Calculated properties

r²SCAN+SOC run on Zr2Sn in No. 140 finished: average DOS within approximately ±0.2 eV of the Fermi level = 0.411 states/eV per atom
HSE run on Ta3NbCo4Ge4 in No. 215, -0.5% [110] uniaxial strain finished: calculated smallest direct gap = 1.987 eV, E(ε) − E(0) = 0.353 meV atom⁻¹, stress along the uniaxial loading direction (positive for tension) = -1.510 GPa
HSE run on Mg6NiPtPd4 in I4/mmm, -1.6% uniaxial strain along [001] finished: atomic volume = 15 Å³ per atom
PET-OMat-S (machine-learned potential) run on NiAlSb in F-43m finished: ΔE_f = -0.3 eV/atom
GGA-PBEsol run on Al6As5Sb in No. 115, at a pressure of 2 GPa (remark: without LO-TO splitting) finished: ω_max(Γ) = 386 1/cm
HSE run on CsRbTl2Hg2S4 in No. 3 (remark: doubtful: the cell and its end members may not have kept one structure) finished: enthalpy of mixing ΔH_mix from the P2/c end members CsTlHgS2 and RbTlHgS2 = 1.684 meV atom⁻¹
GGA-PBEsol run on Ag3SbS2Te2 in No. 5 finished: ΔE_f = 0.0 eV/atom
HSE12 run on W2AgRh in No. 25 finished: calculated bandgap energy = 0.0 eV
SCAN run on PdSnSb in No. 216, in the unit cell of NiSnSb finished: average DOS within approximately ±0.2 eV of the Fermi level = 0.500 states/eV per atom, average Fermi velocity = 7.901 10⁵ m/s
r²SCAN run on ScGaAl2N4 in No. 65 (remark: without LO-TO splitting) finished: ω_max(Γ) = 763 1/cm
HSE06+D3(BJ) run on TiTaSnSe6 in No. 156 finished: average DOS within approximately ±0.2 eV of the Fermi level = 0.247 states/eV per atom
N12 run on Rb6OTe2 in No. 225, in the unit cell of Cs6OTe2 (remark: doubtful) finished: ⟨ε_∞⟩ = 4.250, directionally averaged long-wavelength refractive index = 2.061
HISS run on Y2SeS in No. 160 finished: average DOS within approximately ±0.4 eV of the Fermi level = 0.158 states/eV per atom
HSE run on HfSc2B6 in No. 191 finished: ΔE_f = -1.0 eV/atom
DFT-LDA run on Sc2GeS in No. 166 finished: atomic volume = 18 Å³ per atom
DFT-LDA run on CdZn7S4Se4 in No. 156 (remark: doubtful: it includes the strain energy of another functional's geometry) finished: ΔE_f = -0.7 eV/atom